compound & symmetry & theory & remark & computed VBM–CBM gap [eV] & experiment \\
\hline
YHI & R-3m & HSE06 & - & 0.00 & - \\
monoclinic Hf$_2$TiNi$_2$Pd$_2$P$_4$ & Pm & HSE06 & - & 0.00 & - \\
Li2NbVS4 & P-6m2 & HSE06 & - & 0.50 & - \\
rhombohedral Sc$_3$VO$_6$ (scandium vanadium oxide) & R$\bar{3}$ & HSE06 & - & 2.93 & - \\
monoclinic PdV$_2$S$_5$ (palladium vanadium sulfide) & C2/m & HSE06 & - & 0.00 & - \\
monoclinic Ba$_2$PdP$_2$ (barium palladium phosphide) & C2/m & r2SCAN+rVV10 & - & 0.00 & - \\
tetragonal YAuP$_2$ (yttrium gold phosphide) & P4/nmm & r2SCAN & - & 0.00 & - \\
CuAl2Se3S & P1 & HSE06 & - & 0.41 & - \\
orthorhombic Er$_2$Cu$_2$O$_5$ (erbium copper oxide) & Pna2$_1$ & r2SCAN+U & 4f levels left out & 2.07 & - \\
rhombohedral La$_2$MgVO$_6$ (lanthanum magnesium vanadium oxide) & R$\bar{3}$ & HSE06 & - & 2.80 & - \\
monoclinic K$_2$UTiN$_4$ (potassium uranium titanium nitride) & P2/m & r2SCAN & - & 0.74 & - \\
(ClF)(Cl2)2 & Cm & HSE06 & - & 3.89 & - \\
Ba3P2 & P-3m1 & HSE06 & - & 0.82 & - \\
Na2CeI6 & R-3 & r2SCAN+rVV10 & - & 1.03 & - \\
AlCoF5 & C2/m & HSE06 & - & 5.17 & - \\
Y4SnGeSe2 & I-4m2 & HSE06 & - & 0.00 & - \\
tetragonal zinc indium selenide & P$\bar{4}$2m & HSE06 & - & 1.86 & ZnIn2Se4 (defect chalcopyrite, I-4): band gap = 1.82 eV (298 K) \\
tetragonal Rh$_2$Zn$_2$Si (rhodium zinc silicide) & P4/mbm & r2SCAN & - & 0.00 & - \\
Y5CN4 & R-3m & HSE06 & - & 0.00 & - \\
CuAu-I-type Ga$_2$SbAs & - & GW (G0W0 from r2SCAN) & - & 0.69 & GaAs0.5Sb0.5 (alloy, F-43m): band gap = 0.81 eV \\
Ba2LaInO5 & Cmc21 & HSE06 & - & 3.86 & - \\
monoclinic CaNiTi$_2$O$_6$ (calcium nickel titanium oxide) & C2/c & HSE06 & - & 4.32 & - \\
tetragonal Rb$_4$BiPu$_3$O$_{12}$ (rubidium bismuth plutonium oxide) & I4/mmm & HSE06 & - & 1.98 & - \\
monoclinic C$_{12}$H$_{12}$CuN$_{10}$O$_2$ & P2$_1$/c & HSE06 & - & 4.09 & - \\
monoclinic Cs$_2$HgZn$_3$F$_{12}$ (cesium mercury zinc fluoride) & C2/m & HSE06 & - & 0.00 & - \\
monoclinic Sr$_2$GaRuO$_6$ (strontium gallium ruthenium oxide) & C2/m & r2SCAN & - & 0.97 & - \\
orthorhombic Pt$_2$RhS$_4$ (platinum rhodium sulfide) & Imma & HSE06 & - & 0.00 & - \\
hexagonal Ti$_6$In$_2$Ge (titanium indium germanide) & P$\bar{6}$2m & r2SCAN & - & 0.00 & - \\
orthorhombic intermetallic MgZn & Pnma & r2SCAN & - & 0.00 & MgZn (phase not stated): band gap = 0 eV (metallic, no gap) \\
RbScPuBr6 & P-31c & HSE06 & - & 0.80 & - \\
orthorhombic Fr$_2$GeAs$_2$ & Ibam & r2SCAN+rVV10 & - & 1.03 & - \\
monoclinic Sn$_2$OF$_5$ & C2/m & GW (G0W0 from r2SCAN) & - & 4.85 & - \\